[transition-state theory on r2SCAN+rVV10] clean (111) facet of Cu, reaction HfCp(NMe2)3 → Hf(C5H5)(NMe2)2* + NMe2* (HfCp(NMe2)3 = (cyclopentadienyl)tris(dimethylamido)hafnium) at a full inhibitor layer of HCOOH (bound by HCOOH → CHO2* + ½ H2; 6.7 per nm²), 1.48 nm² cell, gas at 10 Pa (remark: not checked against measurements; a lower path may exist; a surface atom is drawn up, over an unknown barrier; from a constrained structure, not a true saddle; the inhibitors move aside, over an unknown barrier; with estimated vibrations): log10 of the frequency factor for reaction of the adsorbed molecule in s⁻¹ at 250 °C = 9.8, decadic logarithm of the rate coefficient in s⁻¹ for reaction out of the adsorbed state at 250 °C = -12.3
[transition-state theory on r2SCAN+rVV10] SiOCH, modeled as methylated amorphous SiO2 with 2.8 Si-CH3 and 1.4 OH per nm², reaction O-[C3H9Si]* + Ru(acac)3 → O-Ru(acac)2* + [C3H9Si]acac (Ru(acac)3 = tris(acetylacetonato)ruthenium) at a full inhibitor layer of (dimethylamino)trimethylsilane (bound by SiMe3(NMe2) + H* → SiC3H9* + C2H7N; 0.7 per nm²), 1.45 nm² cell, gas at 10 Pa (remark: not checked against measurements; a higher saddle may lie on the way; crowded by its periodic images; from a constrained structure, not a true saddle; one patch of a glass that a learned potential made; the slab may have a lower form; with estimated vibrations): log10 of the frequency factor for reaction of the adsorbed molecule in s⁻¹ at 250 °C = 10.3, decadic logarithm of the rate coefficient in s⁻¹ for reaction out of the adsorbed state at 250 °C = -16.0
[transition-state theory on r2SCAN+rVV10] clean (0001) facet of Ru, reaction Ru(dmbd)(CO)3 → C9H9O3Ru* + H* (by C-H scission; Ru(dmbd)(CO)3 = tricarbonyl(2,3-dimethylbutadiene)ruthenium) at a full inhibitor layer of acetylacetone (enol) (bound by Hacac → C5H7O2* + ½ H2; 2.5 per nm²), less one molecule per cell,, 1.57 nm² cell, gas at 10 Pa (remark: not checked against measurements; the inhibitors move aside, over an unknown barrier; with estimated vibrations): log10 of the frequency factor for reaction of the adsorbed molecule in s⁻¹ at 250 °C = 13.1, decadic logarithm of the rate coefficient in s⁻¹ for reaction out of the adsorbed state at 250 °C = 9.2
[transition-state theory on r2SCAN+rVV10] amorphous HfO2 with 6.7×10¹⁴ OH/cm², reaction HfCl4 → HfCl3* + Cl* at a full inhibitor layer of butanethiol (bound by BuSH + OH* → C4H9S* + H2O; 3.3 per nm²), 1.19 nm² cell, gas at 10 Pa (remark: not checked against measurements; an unconfirmed saddle; one patch of a glass that a learned potential made; with estimated vibrations): log10 of the frequency factor for reaction of the adsorbed molecule in s⁻¹ at 250 °C = 12.7, decadic logarithm of the rate coefficient in s⁻¹ for reaction out of the adsorbed state at 250 °C = 5.7
[transition-state theory on r2SCAN+rVV10] amorphous Al2O3 with 7.2×10¹⁴ OH/cm², reaction [C3H7O]* + MoO2Cl2 → Cl* + [C3H7O]MoO2Cl at a full inhibitor layer of isopropanol (bound by iPrOH + OH* → C3H7O* + H2O; 3.6 per nm²), 1.11 nm² cell, gas at 10 Pa (remark: not checked against measurements; from a constrained structure, not a true saddle; one patch of a glass that a learned potential made; the constraint may raise the top; the slab has a lower form; the true top may be higher; with estimated vibrations): log10 of the frequency factor for reaction of the adsorbed molecule in s⁻¹ at 400 °C = 13.2, decadic logarithm of the rate coefficient in s⁻¹ for reaction out of the adsorbed state at 400 °C = 9.0
[transition-state theory on r2SCAN+rVV10] a-Si3N4 slab terminated by NH2 (4.3 nm⁻²) and NH (4.3 nm⁻²), reaction [C2H3O2]* + Hf(MeCp)2Me(OMe) → Me* + [C2H3O2]Hf(MeCp)2(OMe) (Hf(MeCp)2Me(OMe) = methoxo(methyl)bis(methylcyclopentadienyl)hafnium) at a full inhibitor layer of acetic acid (bound by AcOH + NH2* → C2H3O2* + NH3; 4.3 per nm²), 1.16 nm² cell, gas at 10 Pa (remark: not checked against measurements; an unconfirmed saddle; its edge-sharing tetrahedra may be unusually reactive; one patch of a glass that a learned potential made; the slab has a lower form; with estimated vibrations): log10 of the frequency factor for reaction of the adsorbed molecule in s⁻¹ at 250 °C = 9.8, decadic logarithm of the rate coefficient in s⁻¹ for reaction out of the adsorbed state at 250 °C = -17.5
[transition-state theory on r2SCAN+rVV10] clean (110) facet of W, reaction [CH3O3S]* + MoCl5 → Cl* + [CH3O3S]MoCl4* at a full inhibitor layer of methanesulfonic acid (bound by MeSO3H → CH3SO3* + ½ H2; 6.1 per nm²), less one molecule per cell,, 1.48 nm² cell, gas at 10 Pa (remark: not checked against measurements; the reference layer relaxed to a lower form; with estimated vibrations): log10 of the frequency factor for reaction of the adsorbed molecule in s⁻¹ at 400 °C = 13.2, decadic logarithm of the rate coefficient in s⁻¹ for reaction out of the adsorbed state at 400 °C = -3.6
[transition-state theory on r2SCAN+rVV10] pristine (100) surface of TiN, reaction [CH3S]* + MoCl5 → Cl* + [CH3S]MoCl4 at a full inhibitor layer of methanethiol (bound by MeSH → CH3S* + ½ H2; 6.2 per nm²), 1.78 nm² cell, gas at 10 Pa (remark: not checked against measurements; from a constrained structure, not a true saddle; its electronic state is in doubt; the adsorbed precursor is ionized, so this holds only at about one per cell; with estimated vibrations): log10 of the frequency factor for reaction of the adsorbed molecule in s⁻¹ at 400 °C = 11.3, decadic logarithm of the rate coefficient in s⁻¹ for reaction out of the adsorbed state at 400 °C = 3.9
[transition-state theory on r2SCAN+rVV10] amorphous TiO2 with 4.1×10¹⁴ OH/cm², reaction MoCl5 → MoCl4* + Cl* at a full inhibitor layer of acetic acid (bound by AcOH + OH* → C2H3O2* + H2O; 4.1 per nm²), less one molecule per cell,, 1.46 nm² cell, gas at 10 Pa (remark: not checked against measurements; one patch of a glass that a learned potential made; with estimated vibrations): log10 of the frequency factor for reaction of the adsorbed molecule in s⁻¹ at 400 °C = 13.2, decadic logarithm of the rate coefficient in s⁻¹ for reaction out of the adsorbed state at 400 °C = 6.3